Relaxed structures from a DFT study of the gas-phase protolysis NbBr5 + HN(CH3)2 → Nb(N(CH3)2)Br4 + HBr

They can include metastable forms and fragments. Learned potentials proposed many of the starting structures.

The reactants' complex (5 Br, 2 C, 7 H, 1 N and 1 Nb atoms, singlet), relaxed in ωB97X-D3(BJ):
16
pbc="F F F"
Nb 1.524 0.091 1.042
Br 1.099 2.504 0.863
Br 1.476 -2.391 0.917
Br -0.058 -0.028 2.955
Br 3.508 0.221 2.377
Br 2.612 0.168 -1.159
C -0.474 -0.793 -1.5
H -0.118 -0.015 -2.185
H 0.224 -1.637 -1.527
H -1.474 -1.129 -1.821
N -0.541 -0.239 -0.131
H -0.883 -0.982 0.474
C -1.539 0.851 -0.083
H -2.517 0.484 -0.434
H -1.206 1.671 -0.73
H -1.633 1.224 0.943
